Calculated properties

Ge vacancy near the SiO<sub>2</sub>/strained Si<sub>0.75</sub>Ge<sub>0.25</sub>(001) interface (in-plane lattice parameter of Si), 7.7 Å into the Si0.75Ge0.25 from interface 1, at a site bonded to 1 Ge + 3 Si | TASK (remark: one site in one model; not converged with the cell's size; the same calculation in HSE06 missed its lab check) | transition level above valence band of Si0.75Ge0.25 (0/-1): 0.19 eV | transition level above valence band of Si0.75Ge0.25 (-1/-2): 0.49 eV